We ran r²SCAN+U on SmBiAl2Mo2O12 [P21] and found that its formation energy per atom is -2.57 eV per atom.
When the orthorhombic LaNiSn2 (151) surface [Cmcm, No. 63] (no spin) is calculated with r²SCAN, the γ_surf is 1.01 J/m².
We ran r²SCAN on the NaCl-type PaC (100) surface and found that its γ_surf is 1.40 J/m².
We ran r²SCAN+rVV10 on monoclinic TlSbTe2 [P21/c, No. 14] (temperature: 300) and found that its highest principal lattice thermal conductivity (LTC) at room temperature from an r2SCAN phonon BTE calculation is 0.57 W/mK, its isotopically pure average lattice thermal conductivity at room temperature (r2SCAN, BTE) is 0.42 W/mK, its r2SCAN BTE 4ph share of heat-carrying phonon scattering at room temperature is 16.1 %, its phonon mean free path at 50% cumulative lattice thermal conductivity at room temperature (BTE, r2SCAN) is 6.4 nm, its lattice thermal conductivity κa at room temperature from r2SCAN BTE calculations is 0.29 W/mK and its κ_lat,b (300 K, BTE, r2SCAN) is 0.57 W/mK. In experiments on TlSbTe2 (α-NaFeO2 type, R-3m), the thermal conductivity is 0.6 W/(m K) (lattice part).
When Cu3MoO6 [Ia-3] is calculated with r²SCAN+U, the modulus of rigidity is 70 GPa and the E is 185 GPa.
When tetragonal AgInTe2 [I-42d, No. 122] (temperature: 300) is calculated with Boltzmann equation in the hybrid HSE06, the mean phonon thermal conductivity at room temperature from Boltzmann transport with the HSE06 hybrid functional is 2.34 W/mK, the lattice thermal conductivity along the least conductive direction at room temperature (BTE, HSE06) is 2.31 W/mK, the ratio of κL along the most conductive direction to that along the least conductive at room temperature (Boltzmann transport, HSE06) is 1.04, the mode-averaged relative phonon linewidth ⟨Γ/ω⟩ (HSE06 + BTE, 300 K) is 4.20 % and the relative weight of the Wigner coherence term in κ_lat at room temperature (BTE with the HSE06 hybrid functional) is 4.00 %. Measurements on it find a thermal conductivity of 0.015 W/(cm K) (chalcopyrite).
We ran r²SCAN on orthorhombic Si3P3H [Pnma, No. 62] and found that its magnetization M is 0.00 μB/atom.
We ran r²SCAN on tetragonal ordered Ga0.2Al0.8As [I-4, No. 82] and found that its cell volume per atom is 22.9 A^3/atom.
We ran r²SCAN on PbLa10S16 [P-4] and found that its modulus of rigidity is 33 GPa and its E is 85 GPa.
When the tetragonal NdHf3S6 (001) surface [I41/amd, No. 141] is calculated with r²SCAN, the vacuum work function is 4.11 eV.
We ran r²SCANh on Ba3Nb6Si4O26 [P31m] and found that its magnetization M is 0.00 μB/atom.
When trigonal MgHf2CoNi2Sb2As [P3m1, No. 156] is calculated with r²SCAN, the K0 is 128 GPa.
When the rhombohedral MoTe2 (0001) surface [R-3m, No. 166] is calculated with r²SCAN+rVV10, the γ_surf is 0.17 J/m².
We ran r²SCAN+rVV10, from the Fermi surface on Ga2Sn2Ge [I-4] and found that its average Drude plasma frequency is 3.67 eV.
We ran r²SCAN on the tetragonal Mg5PdSi (112) surface [P4/mmm, No. 123] and found that its γ_surf is 0.86 J/m².
We ran HSE06+D3 on orthorhombic CuCdAuSiTe4 [P222, No. 16] and found that its formation energy per atom is 0.04 eV per atom.
We ran r²SCAN on CrPt2 [Immm] and found that its K0 is 216 GPa.
We ran r²SCAN+rVV10 on Tl2CdSiS4 [I-42m] and found that its magnetization M is 0.00 μB/atom.
When orthorhombic HfTiSnO6 [Pna21, No. 33] is calculated with G0W0@r²SCAN (with r²SCAN's spin-orbit coupling added), the theoretical lowest direct energy gap at the G0W0 level including spin–orbit interaction is 5.25 eV and the theoretical offset of the smallest direct gap above the band gap in G0W0 with SOC is 0.19 eV.
We ran r²SCAN on CuGa3As2Se2 [P-4m2] and found that its formation energy per atom is -0.51 eV per atom.
When hexagonal MgMo2N3 [P63/mmc, No. 194] is calculated with PBEsol, the formation energy per atom is -0.85 eV per atom.
We ran r²SCAN on rhombohedral Nb7O12F9 [R-3, No. 148] (remark: the magnetic order is undecided) and found that its magnetization M is 0.07 μB/atom.
When monoclinic BaTa2O6 [C2/m, No. 12] is calculated with r²SCANh, the magnetization M is 0.00 μB/atom.
We ran isotropic Eliashberg theory in r²SCAN on NbB2 [R-3m] and found that its isotropic Migdal–Eliashberg critical temperature is 0.0 K. As measured, NbB2 (P6/mmm) has a superconducting temperature of 0.62 K (conflicting reports).